First-principles data

DFT-PBE run on BiSb3Se4Te2, sheet finished: CBM depth below vacuum = 4.63 eV
r²SCAN+rVV10 run on W2MoS3Se3 (space group Cm), two-dimensional (2D) nanosheet, layer count 1 (remark: doubtful) finished: CBM depth below vacuum = 3.93 eV
DFT-r2SCAN run on InGaAlAs3 (space group P3m1), (11-20) surface, 8.2 Å film finished: CBM depth below vacuum = 3.90 eV
DFT-PBE run on CrSiTeS2, two-dimensional (2D) nanosheet (remark: not the ground state) finished: CBM depth below vacuum = 4.53 eV
PBE0@PBE run on ordered Ge0.5Si0.5O2 (110) (space group I4_1md), slab thickness = 6.5 Å finished: CBM depth below vacuum = 4.62 eV
DFT-PBEsol run on thortveitite-type zinc pyrovanadate (110), slab thickness = 10.1 Å finished: CBM depth below vacuum = 5.28 eV
DFT-PBEsol run on Zn3SSeTe (11-20) (space group P3m1), slab thickness = 4.0 Å finished: CBM depth below vacuum = 3.17 eV
WC run on Sn2SbCl (11-20) (space group R-3m), slab thickness = 4.5 Å finished: CBM depth below vacuum = 4.11 eV
HSE06@PBE run on beta-germanium nitride (0001) (space group P6_3/m), slab thickness = 4.6 Å finished: CBM depth below vacuum = 5.36 eV
DFT-PBEsol run on magnesium tantalate (MgTa2O6) (space group Pmn2_1), (010) face, slab thickness = 11.0 Å finished: CBM depth below vacuum = 3.64 eV
DFT-PBEsol run on magnesium silicide (Mg2Si) (space group Fm-3m), (111) face, slab thickness = 11.0 Å finished: CBM depth below vacuum = 2.89 eV
optB86b-vdW run on ordered Sn0.5Ge0.5Se2 (space group P2/m), two-dimensional (2D) nanosheet, layer count 1 finished: CBM depth below vacuum = 5.66 eV